First-principles data

Calculations on an O atom (bonded to 3 In and 1 Zn; 3.82 Å from the defect) at interstitial H (charge -1; as H on metal; nearest metals Zn at 1.6 Å, Zn at 1.8 Å, Ga at 2.6 Å, Zn at 2.7 Å and In at 3.2 Å) in am-InGaZnO4 with LAK on r²SCAN geometries (remark: such values missed their lab check; a learned potential made the glass; usually not the lowest form at this charge; the sign means little, as η is near 1) yield a NQCC C_Q for ¹⁷O of 2.11 MHz.